indium gallium oxide (amorphous, 3 In per 1 Ga), In atom (bonded to 5 O; 3.78 Å from the defect) at interstitial H (charge +1; as a hydroxyl; nearest metals Ga at 2.4 Å, In at 2.5 Å, Ga at 2.5 Å, In at 2.5 Å and In at 2.6 Å) | LAK on r2SCAN geometries (remark: such values missed their lab check, which had only other elements; a learned potential made the glass; the structure isn't a minimum in HSE06) | ¹¹⁵In C_Q: 184 MHz
Al8Mo3 (space group C2/m), Mo on Al's site, the 4i Al site whose nearest neighbor is Mo at 2.55 Å, cell with β = 101° | PBEsol + dilute-defect thermodynamics (remark: not checked against measurements) | E$_{f}$,eff (low T, stoichiometric composition): 2.03 eV
polar orthorhombic (Pca21) HfO2 with Gd on 6.25% of the cation sites, Ti on 3.12% of the cation sites and compensating vacancies on 1.56% of the O sites, stress-free, one quasi-random Hf29Gd2TiO63 cell, single domain, axis 1 the long one and 3 along the polarization as counted from fluorite | LDA (remark: not checked against measurements) | stiffness tensor element c$_{11}$: 401 GPa | stiffness tensor element c$_{22}$: 399 GPa | stiffness tensor element c$_{33}$: 397 GPa | stiffness tensor element c$_{23}$: 140 GPa | stiffness tensor element c$_{13}$: 136 GPa | stiffness tensor element c$_{12}$: 166 GPa
reaction Al(N(CH3)2)* + H* → Al* + HN(CH3)2* on Al-terminated RuAl(100) | harmonic transition-state theory on rev-vdW-DF2 (remark: this method missed its lab check on barriers) | log₁₀(k$_{1}$/s⁻¹), forward step, per site with θ = 1 for each adsorbed reactant, T = 200 °C: -4.0 | log₁₀(k$_{1}$/s⁻¹), forward step, per site with θ = 1 for each adsorbed reactant, T = 300 °C: -0.8 | log₁₀(k$_{1}$/s⁻¹), forward step, per site with θ = 1 for each adsorbed reactant, T = 400 °C: 1.4 | log10 of the reverse rate coefficient in s⁻¹ per surface site at 300 °C, for unit coverages of the reacting species: 4.9
solid Ru(C9H12)(C10H8) (C9H12 has SMILES C1=CC2CC=CC(C1)C2, C10H8 has SMILES c1ccc2ccccc2c1), P$\bar{1}$ phase, molecular solid, 2 formula units in each primitive cell | r2SCAN-D4//rev-vdW-DF2 (remark: the same calculation in rev-vdW-DF2 missed its lab check on differences between like compounds) | E$_{sub}$ (no ZPE or thermal corrections): 111.5 kJ mol⁻¹ | heat of sublimation at 298 K: 106.6 kJ mol⁻¹ | DFT-D4 dispersion term in the electronic sublimation energy: 77.1 kJ mol⁻¹
ZrO$_{2}$:Ce (Pca2₁, Ce on 12.5% of cation sites), (111) film with ε$_{xx}$ = ε$_{yy}$ = 0% in the film plane, one quasirandom Zr$_{28}$Ce$_{4}$O$_{64}$ supercell, monodomain, index 1 for the long axis, index 3 for the polarization direction relative to fluorite | PBEsol (remark: not checked against measurements) | stiffness tensor element c$_{44}$: 75 GPa | stiffness tensor element c$_{55}$: 73 GPa | stiffness tensor element c$_{66}$: 105 GPa
inward diffusion of N at the Si-terminated NiSi2(111) surface, 2.0 N atoms/nm², from its most stable site up to 2.58 Å deep to that 2.58 to 5.16 Å deep | r2SCAN+rVV10 + harmonic transition-state theory on rescaled rev-vdW-DF2 geometries and vibrations (remark: not checked against measurements; a whole plane shifted sideways, so it may depend on the slab's size) | log₁₀(k/s⁻¹) at 200 °C: 5.2 | log₁₀(k/s⁻¹) at 300 °C: 6.6 | log₁₀(k/s⁻¹) at 400 °C: 7.6
iridium silicide (IrSi) (space group Pnma, orthorhombic), (102)-oriented surface, outer planes as cut: Ir/Si/Ir/Si at depths of 0.0/0.6/0.9/1.0 Å, axes: 5.6 × 3.3 × 6.3 Å | r2SCAN+rVV10//rev-vdW-DF2 (remark: not checked against measurements) | surface energy σ: 2.72 J/m²